Calculated properties

MACE-MPA-0 (machine-learned potential) run on Co2 Pd1 Ru2 Si10 (R3m) finished: bulk modulus = 162 GPa
SevenNet-l3i5 (machine-learned potential) run on Ni1 Pd1 Si2 (P2₁/m) finished: bulk modulus = 156 GPa
MACE-MPA-0 (machine-learned potential) run on Ga3 P2 Sb1 (P3m1) finished: bulk modulus = 65 GPa
DFT (PBE) run on Mo1 O2 Se1 (P4/mmm) finished: bulk modulus = 138 GPa